Computed values

With LDA, we obtain for orthorhombic Cs2PbSnI6 (Pmc21) a longest distance from Pb to its first shell of neighbours of 3.310 Å.

With PBE, we obtain for PbZrO3 (Amm2) a longest distance from Pb to its first shell of neighbours of 2.673 Å.

With PBE, we obtain for orthorhombic ZrPbSi2O8 (Pmmm) a longest distance from Pb to its first shell of neighbours of 2.137 Å.

Calculations on orthorhombic PbSiGe2 (Pmm2) with PBEsol yield a longest distance from Pb to its first shell of neighbours of 2.677 Å.

With PBE, we obtain for orthorhombic Li2In3Sn2Pb (Pmmm) (-0.75% biaxial strain in the (001) plane) a longest distance from Pb to its first shell of neighbours of 3.360 Å and a strain normal to the (001) plane of 0.898 %.

With PBE, we obtain for orthorhombic lead metastannate (PbSnO3) (Amm2) (+1.5% biaxial strain in the (010) plane) a longest distance from Pb to its first shell of neighbours of 2.667 Å and a strain normal to the (010) plane of -0.995 %.

With r2SCAN, we obtain for monoclinic Pb7S6Se (C2/m) (+2% uniaxial strain along [001]) a longest distance from Pb to its first shell of neighbours of 3.066 Å and a mean transverse strain of -0.668 %.

Calculations on CsPbClI2 (Pmmm) (at 2 GPa) with PBE yield a longest distance from Pb to its first shell of neighbours of 2.767 Å and a change in volume of -10.16 %.

With PBE, we obtain for orthorhombic ordered PbZr0.5Ti0.5O3 (Pmm2) (+2.4% biaxial strain in the (001) plane) a longest distance from Pb to its first shell of neighbours of 2.995 Å and a strain normal to the (001) plane of -4.734 %.

Calculations on orthorhombic BaPbSn2O6 (Amm2) (-1.6% biaxial strain in the (001) plane) with PBE yield a longest distance from Pb to its first shell of neighbours of 2.455 Å and a strain normal to the (001) plane of 1.060 %.

With r2SCAN, we obtain for orthorhombic plumbous chloride (+4.5% biaxial strain in the (001) plane) a longest distance from Pb to its first shell of neighbours of 3.276 Å and a strain normal to the (001) plane of -3.874 %.

Calculations on orthorhombic Rb2PbO3 (Cmcm) (+0.8% uniaxial strain along [100]) with PBEsol yield a longest distance from Pb to its first shell of neighbours of 2.193 Å and a mean transverse strain of -0.162 %.

With PBEsol, we obtain for orthorhombic BaPbTi2O6 (Amm2) (at 6 GPa) a longest distance from Pb to its first shell of neighbours of 2.862 Å and a change in volume of -4.191 %.

Calculations on monoclinic ordered PbSnSe0.5S0.5Te (Pm) (-0.5% biaxial strain in the (001) plane) with PBE yield a longest distance from Pb to its first shell of neighbours of 3.423 Å and a strain normal to the (001) plane of 0.569 %.

Calculations on orthorhombic PbSi3C2Ge2 (Cmm2) (-2% uniaxial strain along [001]) with r2SCAN yield a longest distance from Pb to its first shell of neighbours of 2.671 Å and a mean transverse strain of 0.555 %.

Calculations on orthorhombic ordered PbHf0.5Ti0.5O3 (Pmm2) (-1.6% biaxial strain in the (001) plane) with PBE yield a longest distance from Pb to its first shell of neighbours of 2.889 Å and a strain normal to the (001) plane of 4.025 %.

Calculations on orthorhombic ScPb2TaO6 (Amm2) (-2% biaxial strain in the (001) plane) with PBE yield a longest distance from Pb to its first shell of neighbours of 2.462 Å and a strain normal to the (001) plane of 1.617 %.

With PBE, we obtain for PbBi (C2/m) (-0.5% uniaxial strain along [100]) a longest distance from Pb to its first shell of neighbours of 3.408 Å and a mean transverse strain of 0.224 %.

With PBE, we obtain for orthorhombic PbRuO4 (Cmmm) a longest distance from Pb to its first shell of neighbours of 2.278 Å.

With PBEsol, we obtain for monoclinic GePb3C3Sn (Pm) (+2% biaxial strain in the (100) plane) a longest distance from Pb to its first shell of neighbours of 2.590 Å and a strain normal to the (100) plane of -1.225 %.

Calculations on CaPbSn2O6 (Amm2) (at 4 GPa) with PBE yield a longest distance from Pb to its first shell of neighbours of 2.686 Å and a change in volume of -2.998 %.

Calculations on CaZrPd2Pb (Cmmm) (at 3 GPa) with PBEsol yield a longest distance from Pb to its first shell of neighbours of 3.476 Å and a change in volume of -3.081 %.

With PBEsol, we obtain for Pb4SSe2Te (Pmm2) (at 1.5 GPa) a longest distance from Pb to its first shell of neighbours of 3.190 Å and a change in volume of -2.977 %.

Calculations on monoclinic lead(II) tellurite (PbTeO3) (P21/m) (+1% uniaxial strain along [010]) with r2SCAN yield a longest distance from Pb to its first shell of neighbours of 2.721 Å and a mean transverse strain of -0.325 %.